With HSE12s, we obtain for YTe2 (P4/nmm) a density of electronic states g(E) within roughly 0.2 eV on either side of the Fermi level of 0.144 states/eV per atom. With SG4, we obtain for the (100) surface of LaAgGa2Al (I-4m2) (8.5 Å film) a density of electronic states g(E) within roughly 0.2 eV on either side of the Fermi level of 0.518 states/eV per atom. Calculations on the (110) surface plane of Hf3MoRu2 (P4/mmm) (11.4 Å thick) with HISS yield a density of electronic states g(E) within roughly 0.2 eV on either side of the Fermi level of 0.583 states/eV per atom. With WC, we obtain for the (001) surface plane of BaSr2Pd (Cmcm) (5.2 Å thick) a density of electronic states g(E) within roughly 0.2 eV on either side of the Fermi level of 0.955 states/eV per atom.